When Co3RhO8 (#166) is calculated with rVV10 (remark: doubtful), the C44 is 3.60 GPa, the maximum zone-centre vibrational frequency of the computational cell is 575.3 cm⁻¹, the mixing enthalpy with respect to R-3m CoO2 and R-3m RhO2 is 17.59 meV/atom and the Poisson's ratio νH in the Hill approximation is 0.330.
When strontium dioxide (#33) (using the CaO2 cell parameters) is calculated with HSE06+BSE, the binding energy of the lowest Q = 0 exciton is 2.677 eV, the lowest dipole-allowed exciton energy is 4.887 eV and the n at 589 nm including e–h interaction is 1.901.
When IrAgCu3 (#8) is calculated with LDA, the density of states within about 0.2 eV of the Fermi energy is 0.527 states/eV per atom.
When LuAlCO (#186) is calculated with GGA-PBEsol, the E_f is -1.73 eV per atom.
When Ba2LaTaO6 (#148) is calculated with GGA-PBEsol (remark: without LO-TO splitting), the highest optical phonon frequency at Γ is 773 cm⁻¹.
We ran GGA-PBEsol on BaCo2B2 (I4/mmm) and found that its E_f is -0.30 eV per atom.
When Sc3Ga (#221) is calculated with SevenNet-0 (machine-learned potential) (remark: without LO-TO splitting), the highest optical phonon frequency at Γ is 199 cm⁻¹.
When Y2CuAg (#38) is calculated with GGA-PBEsol, the density of states within about 0.2 eV of the Fermi energy is 0.879 states/eV per atom, the Fermi-surface average of vF is 3.173 10⁵ m/s, the modulus of rigidity (Hill average) is 14.58 GPa, the E_VRH is 40.98 GPa, the Poisson's ratio νH in the Hill approximation is 0.405 and the longitudinal acoustic velocity (polycrystalline average) is 3.757 km s⁻¹.
When HfZrN (#31) is calculated with HSE12s+SOC, the atomic volume is 15.6 Å3/atom.
We ran SevenNet-0 (machine-learned potential) on La4In2O (I4/mmm) (remark: without LO-TO splitting) and found that its highest optical phonon frequency at Γ is 184 cm⁻¹.
When Ca4TeSeF4 (#65) is calculated with HSE (remark: doubtful: it includes the strain energy of another functional's geometry), the mixing enthalpy with respect to I4/mmm Ca2TeF2 and I4/mmm Ca2SeF2 is 8.763 meV/atom.
We ran HISS on V2AuC (#160) and found that its atomic volume is 12.2 Å3/atom.